formula & space group & system & theory & remark & VBM depth below vacuum [eV] \\
\hline
Hf2Pt2S3Se5 & - & ultrathin sheet & DFT-LDA & doubtful & 5.70 \\
SrAgCrTe3 & P21/m & (010) facet, thickness t = 8.4 Å & HSEsol & - & 5.00 \\
GaAl3P2Sb2 & Cm & (010) facet, thickness t = 10.3 Å & TM & - & 5.20 \\
GeSc2Te4 & I-4m2 & (100) facet, thickness t = 11.6 Å & HSE06 hybrid DFT & - & 5.09 \\
KBiSSe & R3m & (11-20) surface, 6.2 Å film & DFT-LDA & - & 4.73 \\
InGa3N2As2 & P3m1 & (11-20) surface, 9.1 Å film & HSE03 & - & 4.74 \\
Mg2Cd3S3Se2 & Imm2 & (100) facet, thickness t = 6.2 Å & SG4 & - & 5.46 \\
SnInSbTe4 & R3m & ultrathin sheet, 2-layer & mBEEF & doubtful & 5.51 \\
Nb2Mo3S7Se3 & - & ultrathin sheet & HISS & doubtful & 6.55 \\
Al5P2AsSb2 & R3m & (11-20) facet, thickness t = 6.1 Å & GAM & - & 4.95 \\
MgO2 & Pa-3 & (110) surface, 5.1 Å film & HSE06 hybrid DFT & - & 5.76 \\
Mg2MnCl6 & - & ultrathin sheet & HSE06 hybrid DFT & - & 7.92 \\